DFT results

* cubic CInTa3 (Pm-3m, #221): DFT-PBEsol Poisson's ratio (Voigt–Reuss–Hill average) 0.480, speed of sound (longitudinal, polycrystalline) 4.021 km s⁻¹, polycrystalline transverse sound velocity 0.783 km s⁻¹, Debye temperature from elastic constants 105.8 K
* cubic In3Lu (Pm-3m, #221): DFT-PBEsol Poisson's ratio (Voigt–Reuss–Hill average) 0.303, speed of sound (longitudinal, polycrystalline) 3.305 km s⁻¹, polycrystalline transverse sound velocity 1.756 km s⁻¹, Debye temperature from elastic constants 205.0 K [expt.: Debye temperature 151 K (single crystal, Grüneisen-Bloch fit to resistivity)]
* B1 FRb: DFT-PBE Poisson's ratio (Voigt–Reuss–Hill average) 0.273, speed of sound (longitudinal, polycrystalline) 3.390 km s⁻¹, polycrystalline transverse sound velocity 1.894 km s⁻¹, Debye temperature from elastic constants 218.6 K [expt.: Poisson's ratio 0.299 (NaCl structure, polycrystal, 298 K, Voigt-Reuss-Hill average of single-crystal constants, from single-crystal elastic constants), longitudinal speed of sound 3.416 km/s (rock salt, 295 K, Hill average of single-crystal constants, ultrasonic pulse), transverse speed of sound 1.828 km/s (rock salt, 295 K, Hill average of single-crystal constants, ultrasonic pulse), Debye temperature 228 K]
* beta-MgPd3 (Pm-3m, #221): DFT-PBEsol Poisson's ratio (Voigt–Reuss–Hill average) 0.357, speed of sound (longitudinal, polycrystalline) 4.749 km s⁻¹, polycrystalline transverse sound velocity 2.239 km s⁻¹, Debye temperature from elastic constants 304.9 K
* zinc-blende CdTe (F-43m), +1% biaxial strain in the (001) plane: DFT-PBEsol Poisson's ratio (Voigt–Reuss–Hill average) 0.344, speed of sound (longitudinal, polycrystalline) 3.209 km s⁻¹, polycrystalline transverse sound velocity 1.566 km s⁻¹, Debye temperature from elastic constants 160.8 K [expt.: unstrained CdTe (F-43m): Poisson's ratio 0.4, Debye temperature 162 K; unstrained CdTe (zincblende, F-43m): longitudinal speed of sound 3.35 km/s, transverse speed of sound 1.7 km/s (300 K)]
* rock-salt INa: DFT-PBE Poisson's ratio (Voigt–Reuss–Hill average) 0.267, speed of sound (longitudinal, polycrystalline) 2.715 km s⁻¹, polycrystalline transverse sound velocity 1.530 km s⁻¹, Debye temperature from elastic constants 155.2 K [expt.: Poisson's ratio 0.28, longitudinal speed of sound 2.731 km/s (NaCl structure, polycrystal, derived from elastic constants and density, VRH average), transverse speed of sound 1.518 km/s (NaCl structure, polycrystal, derived from elastic constants and density, VRH average), Debye temperature 164 K (cubic, single crystal)]
* zinc-blende AlAs, (110) biaxial strain, ε = -0.8%: DFT-PBEsol Poisson's ratio (Voigt–Reuss–Hill average) 0.275, speed of sound (longitudinal, polycrystalline) 5.863 km s⁻¹, polycrystalline transverse sound velocity 3.267 km s⁻¹, Debye temperature from elastic constants 383.2 K [expt.: unstrained AlAs (F-43m): longitudinal speed of sound 5.7 km/s (approximate, derived from GaAs/AlAs superlattice line frequencies with elastic model, along growth axis, Raman folded acoustic phonons); unstrained AlAs (cubic, F-43m): Debye temperature 417 K (300 K); unstrained AlAs (zincblende, F-43m): Poisson's ratio 0.3]
* A15 SnV3 (Pm-3n, #223): DFT-PBEsol Poisson's ratio (Voigt–Reuss–Hill average) 0.473, speed of sound (longitudinal, polycrystalline) 5.005 km s⁻¹, polycrystalline transverse sound velocity 1.123 km s⁻¹, Debye temperature from elastic constants 156.0 K [expt.: Debye temperature 360 K (A15)]